Relaxed structures from a DFT study of interstitial Ar at the Frank partial of interstitial type in Si (Fd-3m)

They can include metastable forms and reference structures, such as a clean host or a free molecule. Learned potentials proposed many of the starting structures, and made any amorphous part.

The defect in the dipole's cell (ArSi624, charge -1, net moment 1 μB), relaxed in r2SCAN:
625
Lattice="20.0514 -20.3168 -0.0005 20.2121 20.3168 -0.0013 0 0 15.3992" pbc="T T T"
Si 25.353 -12.392 0.008
Si 25.374 -10.05 0.035
Si 18.65 -9.762 0.015
Si 14.117 -9.171 0.008
Si 20.901 -9.006 0.026
Si 14.138 -6.778 0.04
Si 23.316 5.93 0.04
Si 25.544 6.822 0.037
Si 18.797 9.02 0.024
Si 25.57 9.207 0.004
Si 21.042 9.779 0.007
Si 14.33 10.035 0.037
Si 14.354 12.376 0.008
Si 27.657 -9.523 0.071
Si 27.672 -7.143 0.074
Si 20.937 -6.653 0.053
Si 29.97 -6.697 0.095
Si 23.219 -5.956 0.06
Si 16.373 -5.904 0.056
Si 29.988 -4.353 0.15
Si 23.268 -3.574 0.075
Si 16.385 -3.523 0.099
Si 11.801 -2.815 0.113
Si 25.558 -2.849 0.065
Si 18.662 -2.74 0.099
Si 21.023 2.756 0.092
Si 14.158 2.885 0.144
Si 23.298 3.55 0.074
Si 16.442 3.599 0.114
Si 16.49 5.973 0.076
Si 9.774 6.557 0.109
Si 18.767 6.67 0.056
Si 12.045 7.114 0.084
Si 12.051 9.483 0.056
Si 18.699 -0.367 0.167
Si 20.969 0.383 0.153
Si 9.751 4.162 0.161
Si 14.168 0.465 0.26
Si 11.909 -0.298 0.417
Si 8.302 -1.336 1.48
Si 6.015 -1.133 1.61
Si 5.948 1.128 1.667
Si 19.735 -19.145 1.786
Si 6.388 -4.762 1.845
Si 8.506 -3.632 1.841
Si 35.919 -1.973 1.811
Si 33.82 -1.158 1.783
Ar 28.03 0.486 1.831
Si 33.637 1.101 1.781
Si 31.33 1.216 1.765
Si 3.838 1.959 1.759
Si 37.796 1.972 1.788
Si 22.133 16.019 1.843
Si 22.092 18.359 1.753
Si 19.945 19.161 1.784
Si 24.11 -16.058 1.877
Si 17.547 -16.001 1.867
Si 19.743 -15.203 1.873
Si 26.437 -13.252 1.932
Si 19.751 -12.87 1.905
Si 15.247 -12.249 1.904
Si 21.987 -12.136 1.917
Si 15.271 -9.887 1.93
Si 22.021 -9.798 1.947
Si 10.811 -9.58 1.899
Si 17.502 -9.022 1.943
Si 10.859 -7.2 1.89
Si 33.365 -4.775 1.912
Si 35.651 -4.27 1.884
Si 26.772 3.569 1.95
Si 31.123 3.566 1.873
Si 6.353 4.741 1.895
Si 33.253 4.739 1.87
Si 26.732 6.025 1.934
Si 33.271 7.077 1.888
Si 28.845 7.203 1.897
Si 22.191 9.041 1.933
Si 28.889 9.585 1.894
Si 17.685 9.815 1.946
Si 24.415 9.909 1.922
Si 17.712 12.149 1.915
Si 24.429 12.263 1.889
Si 19.941 12.889 1.895
Si 13.279 13.219 1.937
Si 26.615 13.23 1.869
Si 19.942 15.22 1.864
Si 28.743 -10.448 2
Si 24.298 -9.163 1.96
Si 31.047 -7.611 1.994
Si 24.343 -6.793 1.981
Si 17.53 -6.658 1.975
Si 26.628 -6.155 1.995
Si 12.981 -6.037 1.967
Si 19.796 -5.876 1.982
Si 26.68 -3.73 1.999
Si 12.969 -3.599 2.027
Si 19.833 -3.51 2.011
Si 28.964 -3.062 1.959
Si 22.129 -2.776 2.008
Si 15.229 -2.742 2.032
Si 22.21 -0.4 2.037
Si 24.52 0.373 2.023
Si 17.589 2.795 2.038
Si 24.494 2.766 1.983
Si 19.876 3.532 2.014
Si 19.91 5.895 1.981
Si 13.106 6.193 2.021
Si 22.17 6.679 1.964
Si 15.384 6.817 1.997
Si 8.689 7.492 2.019
Si 15.413 9.178 1.967
Si 10.979 10.362 1.992
Si 17.562 0.418 2.095
Si 10.783 3.155 2.121
Si 13.064 3.79 2.059
Si 15.298 -0.347 2.157
Si 10.868 0.718 2.416
Si 8.821 -0.063 3.341
Si 5.036 -1.921 3.557
Si 7.145 1.598 3.587
Si 20.748 -18.341 3.715
Si 32.673 -1.658 3.717
Si 2.883 -1.151 3.669
Si 36.878 -1.151 3.741
Si 30.973 -0.048 3.721
Si 2.836 1.161 3.685
Si 36.818 1.162 3.719
Si 34.662 1.922 3.677
Si 18.959 18.354 3.727
Si 20.822 -15.998 3.794
Si 23.039 -15.259 3.804
Si 16.447 -15.235 3.795
Si 16.425 -12.912 3.824
Si 23.076 -12.945 3.839
Si 18.64 -12.098 3.833
Si 11.958 -10.238 3.826
Si 9.71 -6.542 3.804
Si 5.184 -4.21 3.76
Si 9.729 -4.152 3.787
Si 32.256 -3.937 3.823
Si 7.436 3.884 3.816
Si 29.964 4.164 3.834
Si 34.487 4.217 3.787
Si 29.987 6.554 3.825
Si 32.12 7.713 3.819
Si 25.582 9.18 3.835
Si 27.742 10.249 3.816
Si 21.051 12.119 3.822
Si 27.787 12.614 3.796
Si 16.627 12.947 3.842
Si 23.259 12.938 3.805
Si 16.661 15.259 3.814
Si 23.227 15.256 3.772
Si 18.871 16.012 3.79
Si 25.355 -12.387 3.857
Si 25.379 -10.043 3.883
Si 18.656 -9.756 3.864
Si 27.661 -9.513 3.917
Si 14.119 -9.17 3.858
Si 20.906 -9 3.875
Si 27.686 -7.131 3.915
Si 14.141 -6.776 3.888
Si 29.982 -6.672 3.905
Si 20.945 -6.647 3.903
Si 16.378 -5.901 3.903
Si 23.228 -5.949 3.909
Si 29.95 -4.321 3.865
Si 23.275 -3.568 3.932
Si 16.393 -3.521 3.945
Si 25.566 -2.851 3.943
Si 18.675 -2.737 3.941
Si 29.075 -1.403 3.853
Si 21.046 2.752 3.93
Si 23.326 3.535 3.911
Si 23.33 5.916 3.882
Si 16.489 5.973 3.924
Si 18.766 6.67 3.901
Si 25.569 6.781 3.86
Si 12.043 7.119 3.948
Si 18.796 9.02 3.872
Si 12.048 9.49 3.932
Si 21.041 9.78 3.852
Si 14.328 10.037 3.893
Si 14.353 12.378 3.868
Si 11.799 -2.816 3.961
Si 18.738 -0.366 3.989
Si 21.031 0.379 3.963
Si 14.157 2.885 3.992
Si 27.895 2.863 4.014
Si 16.441 3.599 3.958
Si 9.749 4.164 4.011
Si 9.772 6.559 3.96
Si 25.571 -0.426 4.083
Si 14.163 0.465 4.104
Si 11.904 -0.299 4.263
Si 27.775 0.392 4.687
Si 8.3 -1.336 5.328
Si 6.014 -1.132 5.459
Si 5.943 1.128 5.518
Si 19.747 -19.142 5.647
Si 33.812 -1.137 5.649
Si 33.745 1.126 5.611
Si 31.473 1.338 5.57
Si 3.833 1.961 5.611
Si 22.1 18.36 5.61
Si 19.956 19.164 5.648
Si 24.111 -16.056 5.726
Si 17.55 -15.995 5.717
Si 19.746 -15.199 5.723
Si 13.079 -13.216 5.743
Si 10.81 -9.577 5.748
Si 10.859 -7.197 5.739
Si 6.389 -4.762 5.692
Si 35.637 -4.264 5.735
Si 8.506 -3.632 5.689
Si 35.908 -1.968 5.677
Si 37.811 1.979 5.653
Si 31.186 3.644 5.741
Si 6.355 4.745 5.744
Si 33.302 4.774 5.732
Si 28.886 9.595 5.745
Si 24.417 9.906 5.749
Si 24.43 12.261 5.725
Si 19.943 12.888 5.745
Si 26.616 13.229 5.714
Si 19.945 15.218 5.715
Si 22.135 16.02 5.693
Si 26.439 -13.246 5.781
Si 19.755 -12.866 5.755
Si 15.262 -12.236 5.755
Si 21.991 -12.132 5.766
Si 28.743 -10.435 5.849
Si 15.277 -9.877 5.78
Si 22.024 -9.794 5.796
Si 24.303 -9.158 5.809
Si 17.506 -9.018 5.792
Si 24.347 -6.787 5.83
Si 17.53 -6.656 5.824
Si 26.635 -6.155 5.84
Si 12.982 -6.036 5.815
Si 19.794 -5.877 5.831
Si 33.341 -4.757 5.754
Si 28.936 -3.009 5.769
Si 19.874 3.53 5.847
Si 19.91 5.894 5.822
Si 26.7 6.082 5.818
Si 22.169 6.68 5.798
Si 15.384 6.817 5.847
Si 28.835 7.217 5.754
Si 22.191 9.041 5.774
Si 15.413 9.178 5.819
Si 17.685 9.815 5.796
Si 17.714 12.149 5.768
Si 13.268 13.236 5.792
Si 31.019 -7.526 5.859
Si 26.67 -3.732 5.856
Si 12.97 -3.599 5.873
Si 19.828 -3.513 5.863
Si 22.118 -2.776 5.865
Si 15.232 -2.743 5.876
Si 22.125 -0.399 5.922
Si 17.568 0.417 5.917
Si 17.588 2.794 5.878
Si 24.454 2.771 5.862
Si 26.7 3.657 5.89
Si 13.063 3.788 5.909
Si 13.106 6.19 5.874
Si 8.692 7.501 5.869
Si 10.966 10.42 5.857
Si 15.302 -0.348 5.99
Si 24.389 0.376 5.956
Si 10.782 3.155 5.969
Si 10.865 0.718 6.263
Si 28.753 -0.649 6.667
Si 8.82 -0.062 7.19
Si 5.044 -1.922 7.409
Si 30.87 0.074 7.41
Si 7.144 1.599 7.436
Si 32.559 -1.593 7.536
Si 2.892 -1.151 7.524
Si 2.838 1.161 7.542
Si 34.678 1.931 7.549
Si 20.75 -18.338 7.578
Si 20.825 -15.995 7.644
Si 5.187 -4.211 7.61
Si 9.729 -4.15 7.635
Si 36.876 -1.148 7.598
Si 36.829 1.166 7.584
Si 27.786 12.622 7.645
Si 23.262 12.935 7.647
Si 23.23 15.254 7.618
Si 18.87 16.01 7.639
Si 18.957 18.353 7.583
Si 23.043 -15.255 7.654
Si 16.461 -15.229 7.652
Si 16.431 -12.907 7.677
Si 23.079 -12.94 7.689
Si 25.359 -12.379 7.706
Si 18.644 -12.096 7.684
Si 11.957 -10.234 7.676
Si 25.383 -10.033 7.733
Si 18.656 -9.755 7.714
Si 14.118 -9.168 7.707
Si 20.906 -9 7.724
Si 14.138 -6.776 7.737
Si 9.711 -6.539 7.652
Si 32.258 -3.884 7.671
Si 7.437 3.885 7.665
Si 29.956 4.177 7.678
Si 34.507 4.226 7.651
Si 23.305 5.939 7.732
Si 29.984 6.565 7.675
Si 18.766 6.669 7.745
Si 25.526 6.849 7.712
Si 32.12 7.718 7.668
Si 18.798 9.019 7.719
Si 25.562 9.226 7.685
Si 21.042 9.779 7.696
Si 14.327 10.042 7.742
Si 27.738 10.261 7.667
Si 21.054 12.118 7.669
Si 14.348 12.383 7.715
Si 16.625 12.949 7.692
Si 16.657 15.262 7.66
Si 27.668 -9.499 7.768
Si 27.675 -7.11 7.769
Si 20.941 -6.648 7.752
Si 29.935 -6.514 7.764
Si 23.223 -5.951 7.758
Si 16.373 -5.904 7.752
Si 29.928 -4.081 7.759
Si 23.269 -3.571 7.788
Si 16.384 -3.524 7.794
Si 11.8 -2.816 7.808
Si 25.56 -2.845 7.804
Si 18.661 -2.741 7.79
Si 18.678 -0.368 7.84
Si 20.936 0.385 7.815
Si 21.006 2.758 7.781
Si 14.157 2.882 7.838
Si 16.44 3.597 7.801
Si 23.274 3.56 7.762
Si 16.49 5.972 7.77
Si 9.773 6.56 7.809
Si 12.042 7.126 7.794
Si 12.044 9.503 7.774
Si 25.493 -0.419 7.938
Si 14.166 0.463 7.944
Si 27.852 2.904 7.852
Si 9.75 4.164 7.861
Si 11.907 -0.299 8.107
Si 27.694 0.442 8.395
Si 8.306 -1.334 9.178
Si 6.02 -1.133 9.311
Si 5.948 1.128 9.37
Si 33.664 1.136 9.438
Si 31.373 1.327 9.383
Si 19.741 -19.144 9.507
Si 6.391 -4.759 9.543
Si 8.509 -3.63 9.539
Si 35.848 -1.952 9.507
Si 33.734 -1.125 9.474
Si 3.839 1.962 9.464
Si 37.802 1.977 9.523
Si 22.138 16.013 9.543
Si 22.105 18.355 9.46
Si 19.962 19.162 9.497
Si 24.112 -16.055 9.577
Si 17.558 -15.997 9.571
Si 19.751 -15.201 9.575
Si 13.076 -13.216 9.592
Si 26.44 -13.245 9.63
Si 19.753 -12.869 9.606
Si 15.259 -12.237 9.604
Si 21.988 -12.137 9.617
Si 15.274 -9.879 9.63
Si 22.017 -9.801 9.647
Si 10.809 -9.572 9.598
Si 17.503 -9.021 9.642
Si 10.858 -7.195 9.589
Si 33.341 -4.746 9.596
Si 35.634 -4.255 9.579
Si 31.171 3.644 9.584
Si 6.356 4.746 9.594
Si 33.296 4.772 9.581
Si 26.668 6.146 9.644
Si 28.83 7.23 9.601
Si 22.184 9.052 9.626
Si 28.884 9.604 9.595
Si 17.688 9.812 9.644
Si 24.403 9.932 9.604
Si 17.715 12.147 9.615
Si 24.425 12.279 9.578
Si 19.946 12.885 9.595
Si 13.261 13.246 9.633
Si 26.617 13.234 9.565
Si 19.946 15.216 9.564
Si 28.743 -10.435 9.696
Si 24.293 -9.169 9.66
Si 31.006 -7.493 9.677
Si 24.323 -6.802 9.684
Si 17.524 -6.66 9.673
Si 26.604 -6.177 9.699
Si 12.98 -6.036 9.665
Si 19.787 -5.882 9.68
Si 26.63 -3.762 9.729
Si 12.966 -3.6 9.724
Si 19.814 -3.519 9.712
Si 22.099 -2.781 9.714
Si 15.225 -2.745 9.727
Si 22.034 -0.403 9.746
Si 17.572 2.795 9.73
Si 24.408 2.793 9.694
Si 19.851 3.538 9.701
Si 26.636 3.746 9.677
Si 19.898 5.9 9.674
Si 13.108 6.189 9.718
Si 22.152 6.693 9.652
Si 15.386 6.815 9.695
Si 8.693 7.502 9.717
Si 15.415 9.177 9.665
Si 10.96 10.441 9.687
Si 28.895 -3.079 9.811
Si 15.281 -0.35 9.844
Si 17.533 0.419 9.772
Si 24.258 0.391 9.75
Si 10.785 3.154 9.819
Si 13.066 3.786 9.756
Si 10.875 0.717 10.114
Si 28.712 -0.636 10.412
Si 8.828 -0.064 11.041
Si 5.047 -1.923 11.259
Si 30.808 0.048 11.252
Si 7.152 1.599 11.285
Si 20.752 -18.34 11.43
Si 32.516 -1.607 11.382
Si 2.895 -1.153 11.373
Si 36.852 -1.15 11.424
Si 2.84 1.159 11.392
Si 36.766 1.162 11.433
Si 34.594 1.913 11.402
Si 18.939 18.354 11.417
Si 20.825 -15.998 11.497
Si 23.041 -15.258 11.506
Si 16.456 -15.237 11.499
Si 16.424 -12.914 11.526
Si 23.076 -12.944 11.539
Si 18.637 -12.102 11.534
Si 11.954 -10.235 11.526
Si 9.711 -6.537 11.504
Si 5.188 -4.212 11.461
Si 9.73 -4.148 11.487
Si 32.271 -3.905 11.527
Si 7.438 3.885 11.515
Si 29.94 4.172 11.514
Si 34.501 4.215 11.497
Si 29.98 6.562 11.52
Si 32.116 7.717 11.515
Si 25.553 9.247 11.533
Si 27.737 10.266 11.518
Si 21.054 12.118 11.523
Si 27.786 12.626 11.497
Si 23.264 12.934 11.508
Si 16.624 12.95 11.535
Si 16.655 15.264 11.504
Si 23.23 15.252 11.474
Si 18.868 16.011 11.484
Si 25.355 -12.387 11.557
Si 25.376 -10.044 11.583
Si 18.65 -9.761 11.564
Si 27.661 -9.518 11.618
Si 14.116 -9.171 11.557
Si 20.899 -9.007 11.575
Si 27.664 -7.136 11.619
Si 14.136 -6.778 11.588
Si 20.929 -6.656 11.603
Si 29.935 -6.582 11.623
Si 23.209 -5.961 11.613
Si 16.37 -5.906 11.603
Si 23.246 -3.581 11.643
Si 16.378 -3.527 11.645
Si 18.652 -2.743 11.641
Si 20.988 2.761 11.628
Si 27.77 2.992 11.585
Si 23.25 3.571 11.606
Si 23.294 5.95 11.58
Si 16.49 5.972 11.624
Si 18.766 6.669 11.603
Si 25.508 6.879 11.553
Si 12.043 7.127 11.634
Si 18.798 9.018 11.572
Si 12.044 9.505 11.605
Si 21.042 9.78 11.554
Si 14.328 10.041 11.585
Si 14.348 12.383 11.555
Si 29.961 -4.191 11.659
Si 25.529 -2.851 11.656
Si 11.801 -2.815 11.661
Si 18.651 -0.369 11.689
Si 25.327 -0.417 11.676
Si 20.895 0.388 11.659
Si 14.157 2.881 11.691
Si 16.44 3.597 11.66
Si 9.752 4.164 11.71
Si 9.774 6.561 11.657
Si 14.169 0.463 11.806
Si 11.909 -0.299 11.965
Si 27.435 0.587 12.016
Si 8.307 -1.335 13.03
Si 6.021 -1.133 13.161
Si 5.954 1.128 13.217
Si 19.724 -19.145 13.347
Si 35.85 -1.957 13.342
Si 33.732 -1.146 13.306
Si 33.571 1.113 13.304
Si 31.25 1.241 13.279
Si 3.845 1.96 13.311
Si 22.097 18.357 13.303
Si 19.951 19.161 13.333
Si 24.112 -16.057 13.427
Si 17.546 -16.002 13.422
Si 19.742 -15.206 13.426
Si 13.066 -13.233 13.437
Si 10.81 -9.572 13.449
Si 10.858 -7.194 13.44
Si 6.39 -4.762 13.396
Si 35.64 -4.261 13.428
Si 8.508 -3.632 13.391
Si 37.779 1.971 13.358
Si 31.161 3.59 13.414
Si 6.356 4.743 13.444
Si 33.281 4.751 13.418
Si 28.832 7.23 13.447
Si 28.885 9.604 13.445
Si 24.428 12.267 13.44
Si 19.944 12.887 13.444
Si 26.617 13.231 13.42
Si 19.944 15.218 13.412
Si 22.135 16.016 13.393
Si 26.439 -13.249 13.481
Si 19.747 -12.874 13.456
Si 15.251 -12.247 13.453
Si 21.983 -12.142 13.467
Si 28.742 -10.443 13.548
Si 15.27 -9.887 13.479
Si 22.012 -9.806 13.497
Si 24.289 -9.178 13.511
Si 17.499 -9.026 13.493
Si 31.023 -7.546 13.527
Si 24.321 -6.814 13.533
Si 17.52 -6.664 13.525
Si 26.604 -6.194 13.544
Si 12.981 -6.035 13.517
Si 19.782 -5.887 13.533
Si 33.353 -4.764 13.453
Si 24.397 2.789 13.521
Si 26.609 3.79 13.469
Si 19.905 5.897 13.532
Si 26.659 6.172 13.472
Si 22.161 6.687 13.515
Si 15.386 6.816 13.545
Si 22.188 9.047 13.484
Si 15.414 9.177 13.513
Si 17.687 9.814 13.494
Si 24.412 9.915 13.473
Si 10.967 10.406 13.531
Si 17.714 12.148 13.461
Si 13.269 13.23 13.481
Si 26.663 -3.786 13.564
Si 12.968 -3.599 13.576
Si 19.804 -3.524 13.563
Si 22.083 -2.785 13.564
Si 15.228 -2.743 13.581
Si 21.99 -0.409 13.584
Si 17.556 0.419 13.645
Si 24.191 0.382 13.564
Si 17.581 2.795 13.589
Si 19.864 3.534 13.566
Si 13.066 3.786 13.606
Si 13.108 6.189 13.563
Si 8.692 7.495 13.568
Si 28.989 -3.292 13.68
Si 15.296 -0.348 13.707
Si 10.785 3.154 13.67
Si 10.873 0.717 13.966
Si 27.558 0.496 14.414
Si 8.827 -0.065 14.893
Si 28.967 -1.333 15.039
Si 5.04 -1.922 15.107
Si 7.151 1.598 15.136
Si 2.887 -1.153 15.218
Si 30.901 -0.071 15.214
Si 2.84 1.159 15.234
Si 34.575 1.901 15.239
Si 20.752 -18.342 15.265
Si 20.823 -16 15.344
Si 16.439 -15.244 15.349
Si 5.185 -4.211 15.311
Si 9.73 -4.15 15.338
Si 32.629 -1.657 15.271
Si 36.854 -1.153 15.264
Si 25.49 -0.415 15.344
Si 36.754 1.159 15.272
Si 27.836 2.906 15.252
Si 29.95 4.155 15.33
Si 34.478 4.204 15.345
Si 27.787 12.619 15.35
Si 23.227 15.254 15.324
Si 18.869 16.012 15.333
Si 18.942 18.355 15.259
Si 23.039 -15.261 15.355
Si 16.418 -12.92 15.376
Si 23.073 -12.948 15.389
Si 18.633 -12.104 15.384
Si 11.957 -10.239 15.374
Si 9.711 -6.54 15.356
Si 32.279 -3.943 15.387
Si 7.437 3.884 15.366
Si 29.988 6.549 15.361
Si 32.117 7.712 15.361
Si 27.74 10.256 15.373
Si 21.052 12.119 15.374
Si 16.627 12.947 15.384
Si 23.261 12.935 15.36
Si 16.661 15.26 15.354
